a-InGaZnO4 (low density, 5.24 g/cc), O atom (bonded to 1 In, 1 Ga and 1 Zn; 3.54 Å from the defect) at interstitial H (charge -1; as a hydroxyl; nearest metals Zn at 2.4 Å, In at 2.7 Å, Zn at 2.8 Å, In at 2.9 Å and In at 2.9 Å); LAK on r2SCAN geometries (remark: such values missed their lab check; a learned potential made the glass; it may ionize in a larger cell; metals trap two of the electrons, and in HSE06 such forms are almost never as stable as charge +1); C_Q(¹⁷O): 4.98 MHz